DFT results

crystal, space group, system, functional, cleaving energy [J m-2]
3R-molybdenum disulphide, -, "two-dimensional structure, layer count 4", PET-OMAD-S+D3(BJ) (machine-learned potential), 0.91
1T-SnSSe, -, "two-dimensional structure, layer count 2", PBE+D3(BJ), 0.36
rhombohedral BiSbTe3, #166, "two-dimensional structure, number of layers: 1", PET-OMat-S+D3(BJ) (machine-learned potential), 0.39
monoclinic HfZrSe2Te2, #6, "two-dimensional structure, number of layers: 1", PBE+D3(BJ), 0.47